Computed values

## HfPt4 (space group I4/m)
SevenNet-l3i5 (machine-learned potential) results
arithmetic mean of the Voigt and Reuss shear moduli: 66.97 GPa
VRH Young's modulus: 182.1 GPa
elastic stiffness coefficient c11: 289.7 GPa
elastic stiffness coefficient c12: 169.8 GPa
elastic stiffness coefficient c13: 185.9 GPa
elastic stiffness coefficient c33: 280.0 GPa

## monoclinic Cd6S2Te3Se (space group Cm, No. 8)
PBEsol results
arithmetic mean of the Voigt and Reuss shear moduli: 14.72 GPa
VRH Young's modulus: 40.01 GPa
highest Γ-point phonon frequency of the simulation cell: 263.1 cm-1
E_mix (ref. Cd3STe2 and Cd3SSe2, both P3m1): 4.814 meV/atom
ν_VRH: 0.359
longitudinal wave velocity of the polycrystalline aggregate: 3.467 km/s

## triclinic copper niobium oxide (CuNb2O6) (space group P-1, No. 2)
PBEsol results
remark: not the ground state
arithmetic mean of the Voigt and Reuss shear moduli: 50.02 GPa
VRH Young's modulus: 129.6 GPa
highest Γ-point phonon frequency of the simulation cell: 845.3 cm-1
maximum local spin moment: 0.606 μ_B
ν_VRH: 0.296
longitudinal wave velocity of the polycrystalline aggregate: 5.782 km/s

## cubic Hf-Au-Al compound HfAuAl (space group F-43m, No. 216)
LDA results
arithmetic mean of the Voigt and Reuss shear moduli: 65.94 GPa
VRH Young's modulus: 171.7 GPa
elastic stiffness coefficient c11: 213.2 GPa
elastic stiffness coefficient c12: 109.8 GPa
elastic stiffness coefficient c44: 77.58 GPa

## tetragonal potassium gallium iodide (K4GaI5) (space group I4, No. 79)
MACE-MPA-0 (machine-learned potential) results
arithmetic mean of the Voigt and Reuss shear moduli: 5.71 GPa
VRH Young's modulus: 14.61 GPa
elastic stiffness coefficient c11: 22.51 GPa
elastic stiffness coefficient c12: 6.54 GPa
elastic stiffness coefficient c13: 4.79 GPa
elastic stiffness coefficient c33: 21.66 GPa

## tetragonal V-Au compound V4Au (space group I4/m, No. 87)
PET-OMAD-S (machine-learned potential) results
arithmetic mean of the Voigt and Reuss shear moduli: 70.55 GPa
VRH Young's modulus: 188.0 GPa
elastic stiffness coefficient c11: 279.5 GPa
elastic stiffness coefficient c12: 137.4 GPa
elastic stiffness coefficient c13: 147.8 GPa
elastic stiffness coefficient c33: 255.7 GPa

## orthorhombic BAl3P3As (space group Pmm2, No. 25)
PET-OMAD-S (machine-learned potential) results
arithmetic mean of the Voigt and Reuss shear moduli: 47.33 GPa
VRH Young's modulus: 121.2 GPa
ν_VRH: 0.280
Vickers hardness (empirical model): 7.146 GPa
longitudinal wave velocity of the polycrystalline aggregate: 7.301 km/s
isotropic aggregate VS: 4.035 km/s

## tetragonal Ti-Au-Zn compound TiAuZn2 (space group P4/mmm, No. 123)
MACE-MPA-0 (machine-learned potential) results
arithmetic mean of the Voigt and Reuss shear moduli: 46.01 GPa
VRH Young's modulus: 122.2 GPa
elastic stiffness coefficient c11: 152.8 GPa
elastic stiffness coefficient c12: 102.0 GPa
elastic stiffness coefficient c13: 99.99 GPa
elastic stiffness coefficient c33: 154.0 GPa

## monoclinic SnSiGe3O9 (space group C2, No. 5)
HISS results
remark: doubtful: the cell is unstable against strain in DFT
arithmetic mean of the Voigt and Reuss shear moduli: 32.28 GPa
VRH Young's modulus: 88.72 GPa
ν_VRH: 0.374
longitudinal wave velocity of the polycrystalline aggregate: 5.697 km/s
isotropic aggregate VS: 2.553 km/s
Debye temperature from elastic constants: 372.6 K

## monoclinic potassium thallium gallium selenide (K2TlGaSe6) (space group Cm, No. 8)
PET-OMAD-S (machine-learned potential) results
arithmetic mean of the Voigt and Reuss shear moduli: 8.98 GPa
VRH Young's modulus: 23.00 GPa
highest Γ-point phonon frequency of the simulation cell: 199.7 cm-1
ν_VRH: 0.280
longitudinal wave velocity of the polycrystalline aggregate: 2.423 km/s
isotropic aggregate VS: 1.339 km/s

## Pb6SSe3Te2 (space group C2/m)
PBEsol results
arithmetic mean of the Voigt and Reuss shear moduli: 28.68 GPa
VRH Young's modulus: 72.40 GPa
ν_VRH: 0.262
longitudinal wave velocity of the polycrystalline aggregate: 3.283 km/s
isotropic aggregate VS: 1.863 km/s

## cubic Ti-V-W compound TiV4W (space group F-43m, No. 216)
SevenNet-l3i5 (machine-learned potential) results
arithmetic mean of the Voigt and Reuss shear moduli: 44.94 GPa
VRH Young's modulus: 124.7 GPa
elastic stiffness coefficient c11: 244.7 GPa
elastic stiffness coefficient c12: 153.4 GPa
elastic stiffness coefficient c44: 44.47 GPa
ν_VRH: 0.387

## rhombohedral Ti3Mo2Si2C7 (space group R3m, No. 160)
SevenNet-0 (machine-learned potential) results
arithmetic mean of the Voigt and Reuss shear moduli: 30.70 GPa
VRH Young's modulus: 87.36 GPa
elastic stiffness coefficient c11: 237.4 GPa
elastic stiffness coefficient c12: 143.6 GPa
elastic stiffness coefficient c13: 166.2 GPa
elastic stiffness coefficient c33: 291.0 GPa

## rhombohedral LaZnAsN (space group R3m, No. 160)
MACE-MPA-0 (machine-learned potential) results
remark: doubtful: it relaxed to a cell whose proportions differ from the given one's by over 8%
arithmetic mean of the Voigt and Reuss shear moduli: 10.41 GPa
VRH Young's modulus: 29.52 GPa
elastic stiffness coefficient c11: 69.42 GPa
elastic stiffness coefficient c12: 61.46 GPa
elastic stiffness coefficient c13: 45.55 GPa
elastic stiffness coefficient c33: 93.69 GPa

## In4BNP4 (space group R3m)
PET-OMAD-S (machine-learned potential) results
arithmetic mean of the Voigt and Reuss shear moduli: 33.26 GPa
VRH Young's modulus: 87.60 GPa
elastic stiffness coefficient c11: 115.0 GPa
elastic stiffness coefficient c12: 56.73 GPa
elastic stiffness coefficient c13: 50.79 GPa
elastic stiffness coefficient c33: 182.1 GPa

## tetragonal AgCuCdGeSe4 (space group I-4, No. 82)
PET-OMat-S (machine-learned potential) results
arithmetic mean of the Voigt and Reuss shear moduli: 18.16 GPa
VRH Young's modulus: 48.72 GPa
elastic stiffness coefficient c11: 67.18 GPa
elastic stiffness coefficient c12: 45.37 GPa
elastic stiffness coefficient c13: 43.11 GPa
elastic stiffness coefficient c33: 63.54 GPa